{"compound": "Y2TiAl3", "space_group": "#166", "method": "r²SCAN", "V_zz(Y) [×10²¹ V/m²]": 6.61, "η_Q(Y)": 0.00, "V_zz(Ti) [×10²¹ V/m²]": -1.34, "η_Q(Ti)": 0.00, "modulus of the titanium nuclear quadrupole coupling e²Qq/h [MHz]": 7.98, "highest ν_NQR(Ti) [MHz]": 1.71}
{"compound": "WCr4Ir", "space_group": "#216", "method": "r²SCAN", "absolute local spin moment on Cr including SOC [μB]": 0.31}
{"compound": "C22H18N4O2", "space_group": "#2", "method": "r2SCAN+rVV10", "valence-band separation E_v1 − E_v2 [eV]": 1.13}
{"compound": "Sr4Mg", "space_group": "#139", "method": "r²SCAN", "ω_p [eV]": 3.13, "square root of the mean-square Fermi velocity [×10⁵ m/s]": 4.28, "λ × ρ_0 [×10⁻¹⁶ Ω m²]": 24.5, "min. plasma freq. [eV]": 2.59, "largest principal plasma frequency [eV]": 3.36, "resistivity × MFP along the best axis [×10⁻¹⁶ Ω m²]": 21.6}
{"compound": "LiNp2VO8", "space_group": "#65", "method": "r²SCAN", "E_form [eV/atom]": -2.84}
{"compound": "Cs2Rb3Cl5", "space_group": "C2/m", "method": "r2SCAN+rVV10", "energy above hull (E_hull) [meV per atom]": 54, "cohesive energy per atom [eV/atom]": 3.31, "crystallographic density D_x [g cm⁻³]": 3.07}
{"compound": "CaIn3Sn2", "space_group": "#65", "method": "r²SCAN", "V_zz(Ca) [×10²¹ V/m²]": 0.18, "η_Q(Ca)": 0.09, "modulus of the calcium nuclear quadrupole coupling e²Qq/h [MHz]": 0.173, "highest ν_NQR(Ca) [MHz]": 0.037, "V_zz(Sn) [×10²¹ V/m²]": -2.03, "η_Q(Sn)": 0.36}
{"compound": "Ba2NiRuO6", "space_group": "Fm-3m", "method": "r2SCAN+U", "Ba 5d PDOS at E_F (states/eV/Ba atom)": 0.10, "Ni 3d PDOS at E_F (states/eV/Ni atom)": 0.073, "Ru 4d PDOS at E_F (states/eV/Ru atom)": 2.44, "O 2p PDOS at E_F (states/eV/O atom)": 0.65}
{"compound": "La2ZnIn3", "space_group": "Fmmm", "method": "r²SCAN", "product of resistivity and electron mean free path along the least favourable axis [×10⁻¹⁶ Ω m²]": 26.6}
{"compound": "Bi4V2O11", "space_group": "P-1", "method": "r²SCAN", "valence-band separation E_v1 − E_v2 [eV]": 0.14}
{"compound": "K2CeMgSe4", "space_group": "#10", "method": "r2SCAN+rVV10", "valence-band separation E_v1 − E_v2 [eV]": 0.09}
{"compound": "BaYPd2In4", "space_group": "#38", "method": "r²SCAN", "Ba 5d PDOS at E_F (states/eV/Ba atom)": 0.40, "Y 4d PDOS at E_F (states/eV/Y atom)": 0.83, "Pd 4d PDOS at E_F (states/eV/Pd atom)": 0.13, "In 5s PDOS at E_F (states/eV/In atom)": 0.061, "In 5p PDOS at E_F (states/eV/In atom)": 0.35}
{"compound": "Ta4NiP", "space_group": "#97", "method": "r²SCAN", "E_form [eV/atom]": -0.62}
{"compound": "VFe2Ni", "space_group": "P4/mmm", "method": "r²SCAN", "abs. cross section per particle volume (small sphere in water, 400–700 nm) [μm²/μm³]": 8.8, "abs. cross section per particle volume (small sphere in water, 700–1350 nm) [μm²/μm³]": 3.2}
{"compound": "NiCuZn6", "space_group": "#139", "method": "r²SCAN", "density of states at the Fermi level [per eV per atom]": 0.22}
{"compound": "Rb2PbO3", "space_group": "#62", "method": "r²SCAN", "density of states effective mass for electrons [m_0]": 0.50, "CB effective density of states at 300 K [cm⁻³]": 8.9e+18, "gap to the next-higher conduction band [eV]": 0.60, "hole effective mass [m_0]": 10, "valence-band density-of-states effective mass [m_0]": 11, "300 K effective density of valence-band states N_V [cm⁻³]": 9.7e+20}
{"compound": "Mg5Ag", "space_group": "#8", "method": "r²SCAN", "Re(ε) at 633 nm": -34, "imaginary dielectric function ε_2(633 nm)": 15}
{"compound": "KMnP3O9", "space_group": "#146", "method": "HSE06", "size of the largest magnetic moment inside any manganese atomic sphere [μB]": 4.29}
{"compound": "Sr2CaYTe4", "space_group": "#10", "method": "r2SCAN+rVV10", "Sr 4d PDOS at E_F (states/eV/Sr atom)": 0.32, "Ca 3d PDOS at E_F (states/eV/Ca atom)": 0.22, "Y 4d PDOS at E_F (states/eV/Y atom)": 1.12, "Te 5s PDOS at E_F (states/eV/Te atom)": 0.002, "Te 5p PDOS at E_F (states/eV/Te atom)": 0.039}
{"compound": "Rb2LiYCl6", "space_group": "Fm-3m", "method": "r2SCAN+rVV10", "effective mass of electrons [m_0]": 1.80}
{"compound": "C14H14Cl2CuN2O2", "space_group": "#2", "method": "r2SCAN+rVV10", "energy above hull (E_hull) [meV per atom]": 233, "cohesive energy per atom [eV/atom]": 4.86, "crystallographic density D_x [g cm⁻³]": 1.75}
{"compound": "Rb3CrCl6", "space_group": "#167", "method": "r2SCAN+U+rVV10", "average volume per atom [Å³/atom]": 30.6}
{"compound": "Pd(AsF6)2", "space_group": "#2", "method": "r2SCAN+rVV10", "G [GPa]": 10.0, "Young's modulus [GPa]": 25.9, "lateral contraction ratio ν": 0.30, "crystallographic density D_x [g cm⁻³]": 4.21, "incompressibility K [GPa]": 19.0, "universal elastic anisotropy index": 3.2}
{"compound": "NiPuF6", "space_group": "#148", "method": "r2SCAN+U", "E_form [eV/atom]": -3.25}
{"compound": "CsRb2KBr4", "space_group": "P2/m", "method": "r2SCAN+rVV10", "V_zz(Cs) [×10²¹ V/m²]": -2.16, "η_Q(Cs)": 0.23, "modulus of the cesium nuclear quadrupole coupling e²Qq/h [MHz]": 0.179, "highest ν_NQR(Cs) [MHz]": 0.038, "V_zz(K) [×10²¹ V/m²]": 0.31, "η_Q(K)": 0.33}
{"compound": "Sc6NS5", "space_group": "C2/m", "method": "r²SCAN", "ω_p [eV]": 3.62, "square root of the mean-square Fermi velocity [×10⁵ m/s]": 4.37, "λ × ρ_0 [×10⁻¹⁶ Ω m²]": 17.2, "min. plasma freq. [eV]": 3.19, "largest principal plasma frequency [eV]": 3.95, "resistivity × MFP along the best axis [×10⁻¹⁶ Ω m²]": 15.2}
{"compound": "Ni3CuZn4", "space_group": "#139", "method": "r²SCAN", "imaginary part of the interband dielectric function at 0.5 eV": 37, "imaginary part of the interband dielectric function at 0.75 eV": 27, "imaginary part of the interband dielectric function at 1 eV": 20, "imaginary part of the interband dielectric function at 1.25 eV": 18, "imaginary part of the interband dielectric function at 1.5 eV": 17, "imaginary part of the interband dielectric function at 2 eV": 11}
{"compound": "Tl2CeUS4", "space_group": "#10", "method": "r2SCAN+rVV10", "magnetic moment per atom [μ_B/atom]": 0.00}
{"compound": "CsAgTcF6", "space_group": "#163", "method": "r²SCAN", "Weiss temperature [K]": -3.0}
{"compound": "CaLa2N", "space_group": "#160", "method": "r2SCAN+rVV10", "La 5d orbital occupancy per atom": 1.9, "E_F-referenced center of mass of the occupied La 5d partial DOS [eV]": -1.80, "La 4f orbital occupancy per atom": 0.2, "E_F-referenced center of mass of the occupied La 4f partial DOS [eV]": -1.94, "N 2p orbital occupancy per atom": 3.9, "E_F-referenced center of mass of the occupied N 2p partial DOS [eV]": -3.26}
{"compound": "Hf6BAs2", "space_group": "#189", "method": "r²SCAN", "DOS at E_F with SOC [per eV per atom]": 0.24}
{"compound": "ScRuRh2B", "space_group": "#123", "method": "r²SCAN", "product of resistivity and electron mean free path along the least favourable axis [×10⁻¹⁶ Ω m²]": 15.8}